{"compound": "Ba2SrHf2TiO9", "space_group": "Cmmm", "method": "MACE-MPA-0 (machine-learned potential)", "bulk modulus [GPa]": 163}
{"compound": "TiTa4VC4", "space_group": "C2/m, No. 12", "method": "PET-OMAD-S (machine-learned potential)", "bulk modulus [GPa]": 236}
{"compound": "TaNb3N4", "space_group": "Imm2, No. 44", "method": "SevenNet-0 (machine-learned potential)", "bulk modulus [GPa]": 305}
{"compound": "Sb4Se3TeS2", "space_group": "Pm, No. 6", "method": "PBE+D3(BJ)", "bulk modulus [GPa]": 37}